W2Si [No. 162] by TASK -> mean density of states in a window of roughly ±0.2 eV centred on E_F 0.363 states/eV per atom
ZrS [No. 129], under biaxial strain of +3% in the (110) plane, other dimensions fixed by vdW-DF3-opt2 -> mean density of states in a window of roughly ±0.2 eV centred on E_F 0.734 states/eV per atom, average electron speed at the Fermi level 4.439 10⁵ m/s, strain-induced change in total energy 28.65 meV atom⁻¹, mean in-plane stress (negative in compression) 8.018 GPa
Zr2CoNiSi2 [No. 166] by PET-OMat-S (machine-learned potential) -> elastic stiffness coefficient c44 45.02 GPa, ν_VRH 0.369, longitudinal wave velocity of the polycrystalline aggregate 5.514 km/s, v_t (polycrystal) 2.513 km/s, θ_D^el 329.1 K
HfRuGe [P-62m] by DFT (LDA) (remark: doubtful: it includes the strain energy of another functional's geometry) -> enthalpy of formation -0.8 eV/atom
Nb2VMn3 [P63/mmc], spins 120° order by DFT (r2SCAN) (remark: doubtful) -> volume per atom 14 Å^3/atom
FeRuPt4Ni4 [P4mm], +1.5% biaxial strain in the (110) plane, other dimensions held by HSEsol -> calculated E_gap 0.0 eV
Ge5Se7 [C2/m] by DFT-PBEsol -> volume per atom 22 Å^3/atom
1T-HfTe2 [P-3m1], +2.25% shear strain between [1-100] and [11-20] by DFT (LDA) -> mean density of states in a window of roughly ±0.2 eV centred on E_F 0.282 states/eV per atom, average electron speed at the Fermi level 4.282 10⁵ m/s, strain-induced change in total energy 1.593 meV atom⁻¹, shear component of the stress tensor 0.822 GPa